DFT results

formula, theory, remark, "ħ²ω_p,xx² (along a) [eV²]", "yy component of the squared Drude plasma energy, along b [eV²]", "(ħω_p,zz)² [eV²]"
monoclinic cobalt monogermanide, r2SCAN, not checked against measurements, 5.99, 42.9, 10.1